First-principles data

Within DFT-PBEsol, the Ti-Nb-Ru compound TiNbRu<sub>2</sub> (No. 123) is found to have a density of states within about 0.2 eV of the Fermi energy of 0.898 states/eV per atom, an average electron speed at the Fermi level of 3.502 10⁵ m/s, an arithmetic mean of the Voigt and Reuss shear moduli of 76.78 GPa, a Young's modulus (Voigt–Reuss–Hill average) of 208.6 GPa, an elastic stiffness c11 of 350.1 GPa and an elastic stiffness c12 of 179.4 GPa. Within r2SCAN+rVV10, hafnium tin selenide (HfSnSe<sub>4</sub>) (No. 10) (under 4 GPa) is found to have a density of states within about 0.2 eV of the Fermi energy of 0.140 states/eV per atom. the Pt-Cu compound PtCu<sub>2</sub> (No. 139) was studied in LDA (VWN), where its density of states within about 0.2 eV of the Fermi energy equals 0.387 states/eV per atom and its average electron speed at the Fermi level equals 7.628 10⁵ m/s. PbSi4C4Sn (P3m1) (+1.6% biaxial strain in the (0001) plane) was studied in rev-vdW-DF2, where its density of states within about 0.2 eV of the Fermi energy equals 0.186 states/eV per atom, its elastic strain energy equals 7.673 meV/atom and its average of the two in-plane principal stresses (tension taken as positive) equals 5.048 GPa. the Ta-Ru compound TaRu (No. 221) (with the lattice vectors of ZrRu) was studied in DFT-PBE, where its density of states within about 0.2 eV of the Fermi energy equals 1.744 states/eV per atom, its elastic stiffness c11 equals 48.12 GPa, its elastic stiffness c12 equals 225.6 GPa and its elastic stiffness c44 equals 51.42 GPa. Within DFT-PBEsol, palladium germanide (Pd<sub>2</sub>Ge) (No. 194) is found to have a density of states within about 0.2 eV of the Fermi energy of 0.531 states/eV per atom. the Zr-Al compound Zr<sub>3</sub>Al (No. 223) (with the lattice vectors of Nb<sub>3</sub>Al) was studied in WC (remark: doubtful), where its density of states within about 0.2 eV of the Fermi energy equals 0.998 states/eV per atom. Within DFT-r2SCAN, Ag3In2Sn (P4/mmm) (+1.5% uniaxial strain along [100]) is found to have a density of states within about 0.2 eV of the Fermi energy of 0.352 states/eV per atom and a σ (uniaxial, tension positive) of 0.672 GPa.